Calculated properties

We ran r²SCAN on Ti2TaN2 [Cmc21] and found that its atomic volume is 11 Å³/atom.
We ran r2SCAN+rVV10 on Cu4OI2 [Cmme] and found that its atomic volume is 21 Å³/atom.